With rVV10, we obtain for a sheet of GaAlS3 (Cmc21) (2 layers) an electron effective mass of 0.37 electron masses. With mTASK, we obtain for a nanosheet of PtS6SnTi (R3) (3L) an electron effective mass of 1.22 electron masses. With DFT-PBEsol, we obtain for CdCsNaO2 (C2/c) an electron effective mass of 0.30 electron masses. Calculations on FrRbK2BrCl3 (Pm) with DFT (r2SCAN) yield an electron effective mass of 0.41 electron masses. Calculations on As2Be2LiNa (P-3m1) with DFT-PBEsol yield an electron effective mass of 0.37 electron masses. Calculations on a nanosheet of Mo2SSe2Te (Cm) (2L) with rVV10 (remark: doubtful) yield an electron effective mass of 0.61 electron masses. Calculations on ordered GaP0.2As0.8 (Imm2) with DFT-PBEsol yield an electron effective mass of 0.04 electron masses. Calculations on CaUO4 (R-3m) with HISS+SOC (remark: doubtful) yield an electron effective mass of 4.23 electron masses. With DFT (r2SCAN), we obtain for CaCsH4Rb (Cmcm) an electron effective mass of 0.82 electron masses. Calculations on Fe4Ge6Hf (I-42m) with hybrid DFT (HSE06) yield an electron effective mass of 0.93 electron masses. With DFT-PBEsol, we obtain for Mg2ZrO4 (C2/m) an electron effective mass of 0.72 electron masses. Calculations on AuBaLuTe3 (Cmcm) with DFT-PBEsol yield an electron effective mass of 0.52 electron masses.